At the RPA+rSE@PBEsol//r2SCAN+rVV10 level, pyridine adsorbed on Si(111), with one H on each top Si atom (molecular adsorption, coverage 0.87 nm⁻²) (remark: not checked against measurements) shows an electronic adsorption energy ΔE<sub>ads</sub>, exothermic negative of -0.29 eV.

According to RPBE//rev-vdW-DF2, SiH(CH<sub>3</sub>)<sub>3</sub> adsorbed on Ir(111) already carrying 7.8 CH<sub>3</sub> adsorbates per square nanometre (simulation cell of 1.03 nm² in the surface plane) (remark: the same calculation in rev-vdW-DF2 missed its lab check on clean surfaces) has an adsorbate binding energy (negative = attractive) of 0.17 eV.

At the optB88-vdW//rev-vdW-DF2 level, Al(N(CH<sub>3</sub>)<sub>2</sub>)(C<sub>2</sub>H<sub>5</sub>)<sub>2</sub>(ads) on Al<sub>3</sub>Ta(110) with outermost Al layer (remark: the same calculation in rev-vdW-DF2 missed its lab check; some starts fell apart, so it may be short-lived) shows an adsorbate binding energy (negative = attractive) of -2.10 eV and a formation energy relative to Al(s), CH<sub>4</sub>(g), NH<sub>3</sub>(g) and H<sub>2</sub>(g) of 2.11 eV.

At the r2SCAN+rVV10 level, OH on β-Si<sub>3</sub>N<sub>4</sub>(0001) with surface coverages of 6.0 NH<sub>2</sub>/nm² and 6.0 NH/nm² (molecular adsorption, coverage 0.67 nm⁻²) (remark: not checked against measurements; a self-trapped state could be lower; the gap nearly closes, so it's sensitive to the cell and method) shows an electronic adsorption energy ΔE<sub>ads</sub>, exothermic negative of -0.85 eV.